Calculated properties

Task: estimate the r2SCAN result for La2CoCuC [P4/mmm].
Answer: log moment slope with log volume 3.80 and hydrostatic bulk modulus 83.6 GPa

Q: What does r2SCAN give for CoRuVZn [F-43m, no. 216]?
A: The log moment slope with log volume is 8.42 and the hydrostatic bulk modulus is 208 GPa.

Task: estimate the r2SCAN result for AlFe2Pd6 [Fmmm, no. 69].
Answer: log moment slope with log volume 0.22 and hydrostatic bulk modulus 171 GPa

Q: What does r2SCAN give for V2CoAl [I4/mmm]?
A: The log moment slope with log volume is 2.92 and the hydrostatic bulk modulus is 180 GPa.

Task: estimate the r2SCAN+U result for 6H-BaCrO3 [P6_3/mmc, no. 194].
Answer: log moment slope with log volume 0.69 and hydrostatic bulk modulus 149 GPa

Task: estimate the r2SCAN+U+rVV10 result for F2MnSb [R-3m, no. 166].
Answer: log moment slope with log volume -0.02 and hydrostatic bulk modulus 20.1 GPa

Q: What does r2SCAN+rVV10 give for NaCl-type gadolinium monotelluride?
A: The log moment slope with log volume is 0.05 and the hydrostatic bulk modulus is 65.0 GPa.

Q: What does r2SCAN give for Al2La6Rh [P-62m, no. 189]?
A: The log moment slope with log volume is 5.49 and the hydrostatic bulk modulus is 35.7 GPa.